crystal; symmetry; theory; theoretical band gap [eV]
Ge2S3; P-31m, #162; r2SCAN+rVV10; 2.04
ZnSrOTe; R3m, #160; DFT (LDA); 1.96
Mg5Sb2Br4; C2, #5; hybrid DFT (HSE06); 2.10
SnBaK2Te4; I-42m, #121; DD-r2SCANH with spin-orbit coupling; 1.86
AcSbO4; I41/a; hybrid DFT (HSE06); 4.42
Pd2MgY2; P4/mbm, #127; DFT (PBE); 0.00
V2SrCs2O7; R-3m, #166; hybrid DFT (HSE06); 5.07
Be2Re; Fd-3m, #227; DFT (PBEsol); 0.00